First-principles data

tetragonal BaLaFeMoO6 (P-42c) / r2SCAN+U / magnetic moment 0.00 μB/atom
ScMoSbO6 (P21212) / r2SCAN+rVV10 / magnetic moment 0.00 μB/atom
AgNiPS4 (C2/m) / r2SCAN+rVV10 / magnetic moment 0.00 μB/atom
Ti3VFe4Sb4 (P-43m) / r2SCAN / magnetic moment 0.25 μB/atom
monoclinic Mg3HfO5 (Pc) / r2SCAN / magnetic moment 0.00 μB/atom
monoclinic Li2FeO3 (P2_1/c) / r2SCAN+U / magnetic moment 0.00 μB/atom
monoclinic CoGe (P2_1/c) / r2SCAN / magnetic moment 0.00 μB/atom
Co3MnSe4 (P-42m) / r2SCAN+rVV10 / magnetic moment 0.00 μB/atom
triclinic Ni2PdSnO5 (P1) / r2SCAN+U+rVV10 (remark: the magnetic order is undecided) / magnetic moment 0.22 μB/atom
monoclinic LiYFe2Te4 (P2/m) / r2SCAN / magnetic moment 0.00 μB/atom
AgGeF3 (P1) / r2SCAN / magnetic moment 0.00 μB/atom
Y2Ni2O5 (Pnma) / r2SCAN+U / magnetic moment 0.00 μB/atom
trigonal NbWCo2 (P-3) / r2SCAN (remark: the magnetic order is undecided) / magnetic moment 0.91 μB/atom
rhombohedral ZrTiGe2N5 (R3m) / r2SCAN / magnetic moment 0.00 μB/atom
SrGePN3 (P21) / r2SCAN / magnetic moment 0.00 μB/atom
tetragonal Ti2Co3RhIn2 (P4/nmm) / r2SCAN (remark: the magnetic order is undecided) / magnetic moment 0.14 μB/atom
triclinic Sn2NbSiS6 (P1) / r2SCAN+rVV10 / magnetic moment 0.00 μB/atom
trigonal NiZnAsBr (P-3m1) / r2SCAN+rVV10 / magnetic moment 0.00 μB/atom
monoclinic Y2ZnRuO6 (P2_1/m) / HSE06 (remark: the magnetic order is undecided) / magnetic moment 0.20 μB/atom
trigonal ZnMn3Te4 (P-3m1) / r2SCAN+rVV10 / magnetic moment 0.00 μB/atom
orthorhombic Rb3Na2SiP3 (Pnma) / LAK / magnetic moment 0.00 μB/atom
trigonal Ba2Ag2WTe5 (P-3) / r2SCAN / magnetic moment 0.00 μB/atom
orthorhombic Ga2TeF4 (Pmma) / r2SCAN+rVV10 / magnetic moment 0.00 μB/atom
Ti4Co3Pd9 (P-3m1) / r2SCAN / magnetic moment 0.19 μB/atom
cubic Cr3As (Pm-3n) / r2SCAN / magnetic moment 0.00 μB/atom
trigonal TiPd3Zn2 (P-3m1) / r2SCAN (remark: the magnetic order is undecided) / magnetic moment 0.00 μB/atom
hexagonal In3As5F12 (P6_3mc) / r2SCAN+rVV10 / magnetic moment 0.00 μB/atom
trigonal Ti2RuO6 (P-31m) / r2SCAN / magnetic moment 0.00 μB/atom
tetragonal Zn4P2S (P4_2/nmc) / r2SCAN+rVV10 / magnetic moment 0.00 μB/atom
orthorhombic YMn2AlC (Cmcm) / r2SCAN / magnetic moment 0.00 μB/atom
half-Heusler TiIrAs / PBEsol / magnetic moment 0.00 μB/atom
rhombohedral Ni2Sn3O8 (R-3m) / r2SCAN+U / magnetic moment 0.00 μB/atom